First-principles data

When Al4 As1 Bi2 Sb1 (space group P2/m) (P = 1 GPa) is calculated with N12, the N(E) within ~0.2 eV of E<sub>F</sub> is 0.402 states/eV per atom.
When dizirconium silicide (space group P-62m) is calculated with DFT (PBEsol), the N(E) within ~0.2 eV of E<sub>F</sub> is 0.788 states/eV per atom.
When TaNb2Mo5 (space group I4/mmm) (on the lattice of TaW2Mo5) is calculated with HSE06 hybrid DFT, the N(E) within ~0.2 eV of E<sub>F</sub> is 0.382 states/eV per atom.
We ran DFT-LDA on intermetallic Mo<sub>3</sub>Sn (space group Pm-3n) (constrained to the Mo<sub>3</sub>Al lattice) and found that its N(E) within ~0.2 eV of E<sub>F</sub> is 0.540 states/eV per atom.
We ran DFT-LDA on the strontium copper silicide SrCuSi (space group P4/nmm) (constrained to the SrIrSi lattice) (remark: doubtful: it relaxed to a cell whose proportions differ from the given one's by over 8%) and found that its N(E) within ~0.2 eV of E<sub>F</sub> is 0.505 states/eV per atom.
When MgZnAl (space group P-62m) is calculated with WC, the N(E) within ~0.2 eV of E<sub>F</sub> is 0.342 states/eV per atom.
We ran HSE06 hybrid DFT on As1 Ge5 W3 (space group C2) and found that its N(E) within ~0.2 eV of E<sub>F</sub> is 0.263 states/eV per atom.
When P1 Si2 Ti6 (space group P-62m) is calculated with r2SCAN meta-GGA, the N(E) within ~0.2 eV of E<sub>F</sub> is 0.369 states/eV per atom.
We ran DFT-LDA on the molybdenum silicide Mo<sub>2</sub>Si (space group I4/mcm) (shear strain of +3.6% between the [100] and [001] directions) and found that its N(E) within ~0.2 eV of E<sub>F</sub> is 0.801 states/eV per atom.
We ran DFT (PBEsol) on Y4FeRuNi2 (space group I4/mmm) (-2.25% biaxial strain in the (110) plane) and found that its N(E) within ~0.2 eV of E<sub>F</sub> is 0.477 states/eV per atom, its energy difference ΔE with respect to the unstrained lattice is 12.20 meV per atom and its average in-plane stress (tensile positive) is -4.877 GPa.
When the vanadium cobalt selenide V<sub>6</sub>CoSe<sub>2</sub> (space group P-62m) is calculated with SCAN, the N(E) within ~0.2 eV of E<sub>F</sub> is 0.964 states/eV per atom.
We ran DFT-LDA on NiTi (space group P21/m) (+2% uniaxial strain along [100]) and found that its N(E) within ~0.2 eV of E<sub>F</sub> is 0.780 states/eV per atom and its mean Fermi velocity ⟨v<sub>F</sub>⟩ is 2.259 10⁵ m/s.
We ran HSE06 hybrid DFT on TaN (space group P-62m) and found that its N(E) within ~0.2 eV of E<sub>F</sub> is 0.068 states/eV per atom.
When wurtzite manganese(II) oxide (space group P6<sub>3</sub>mc) is calculated with r2SCAN meta-GGA (remark: not the ground state), the N(E) within ~0.2 eV of E<sub>F</sub> is 0.045 states/eV per atom, the spin polarization near the Fermi level is 100 % and the highest spin magnetic moment among all atomic sites is 4.252 μ_B. In the lab, MnO (Fm-3m) shows an ordered moment of 5 μB (for Mn, neutron diffraction).
We ran r2SCAN meta-GGA on LaPt3Cu2 (space group P6/mmm) and found that its N(E) within ~0.2 eV of E<sub>F</sub> is 0.441 states/eV per atom, its polarization-averaged intraband plasma energy is 4.427 eV, its unscreened plasma energy in the basal plane is 3.938 eV, its ħω_p,c is 5.272 eV, its directionally averaged resistivity–mean free path product is 14.68 10⁻¹⁶ Ω m² and its in-plane ρ<sub>0</sub> × λ (⊥ c) is 17.27 10⁻¹⁶ Ω m².
When the strontium tin lead silicide Sr<sub>2</sub>SnPbSi (space group Pm) is calculated with BEEF-vdW, the N(E) within ~0.2 eV of E<sub>F</sub> is 0.448 states/eV per atom.
We ran DFT-LDA on zirconium dialuminide (space group P6/mmm) and found that its N(E) within ~0.2 eV of E<sub>F</sub> is 0.381 states/eV per atom and its mean Fermi velocity ⟨v<sub>F</sub>⟩ is 6.446 10⁵ m/s.
We ran r2SCAN meta-GGA on Pd2CuIn (space group P4/mmm) (on the lattice of Ag2CuIn) and found that its N(E) within ~0.2 eV of E<sub>F</sub> is 0.329 states/eV per atom.
We ran DFT (PBEsol) on rhombohedral lanthanum ferrite (space group R-3c) and found that its N(E) within ~0.2 eV of E<sub>F</sub> is 0.535 states/eV per atom, its spin polarization near the Fermi level is -62.51 % and its highest spin magnetic moment among all atomic sites is 2.499 μ_B. Experiment gives LaFeO3 (Pnma) an ordered moment of 4.6 μB (for Fe).
When SnGe (space group Imm2) is calculated with r2SCAN+SOC, the N(E) within ~0.2 eV of E<sub>F</sub> is 0.020 states/eV per atom.
When intermetallic Hf<sub>2</sub>Ti<sub>3</sub>Ir (space group R-3m) is calculated with DFT-LDA, the N(E) within ~0.2 eV of E<sub>F</sub> is 1.270 states/eV per atom.
We ran DFT-LDA on intermetallic Zr<sub>3</sub>Cu<sub>4</sub>Ga<sub>2</sub> (space group P-62m) and found that its N(E) within ~0.2 eV of E<sub>F</sub> is 0.584 states/eV per atom.
When intermetallic TiPtAuZn (space group I-4m2) is calculated with vdW-DF, the N(E) within ~0.2 eV of E<sub>F</sub> is 0.787 states/eV per atom and the mean Fermi velocity ⟨v<sub>F</sub>⟩ is 3.917 10⁵ m/s.
When the titanium molybdenum niobium carbide TiMo<sub>2</sub>Nb<sub>3</sub>C<sub>3</sub> (space group R3) is calculated with HSE06 hybrid DFT, the N(E) within ~0.2 eV of E<sub>F</sub> is 0.350 states/eV per atom.
When the molybdenum titanium nitride MoTi<sub>3</sub>N<sub>4</sub> (space group Pmmm) is calculated with HSE06 hybrid DFT, the N(E) within ~0.2 eV of E<sub>F</sub> is 0.405 states/eV per atom.
We ran vdW-DF-C09 on the vanadium silicide VSi (space group P2<sub>1</sub>3) and found that its N(E) within ~0.2 eV of E<sub>F</sub> is 0.494 states/eV per atom.
When intermetallic TaTiW<sub>2</sub> (space group Fm-3m) is calculated with LAK, the N(E) within ~0.2 eV of E<sub>F</sub> is 1.174 states/eV per atom and the mean Fermi velocity ⟨v<sub>F</sub>⟩ is 5.288 10⁵ m/s.
When Hf2SnSb3 (space group P-4m2) is calculated with TPSS, the N(E) within ~0.2 eV of E<sub>F</sub> is 0.369 states/eV per atom.
We ran r2SCAN-L on intermetallic Ti<sub>2</sub>Sn (space group P6<sub>3</sub>/mmc) ((0001) in-plane biaxial strain of +3%, no out-of-plane cell relaxation) and found that its N(E) within ~0.2 eV of E<sub>F</sub> is 0.658 states/eV per atom, its energy difference ΔE with respect to the unstrained lattice is 28.88 meV per atom and its average in-plane stress (tensile positive) is 8.066 GPa.
When SrPdSb (space group P-6m2) is calculated with DFT (PBEsol), the N(E) within ~0.2 eV of E<sub>F</sub> is 0.510 states/eV per atom and the mean Fermi velocity ⟨v<sub>F</sub>⟩ is 5.864 10⁵ m/s.
When C3 Cd3 Se1 (space group P-6m2) is calculated with vdW-DF3-opt2, the N(E) within ~0.2 eV of E<sub>F</sub> is 0.346 states/eV per atom.
We ran HSEsol+SOC on intermetallic WRu (space group Pmma) (constrained to the WPt lattice) and found that its N(E) within ~0.2 eV of E<sub>F</sub> is 0.889 states/eV per atom and its mean Fermi velocity ⟨v<sub>F</sub>⟩ is 3.811 10⁵ m/s.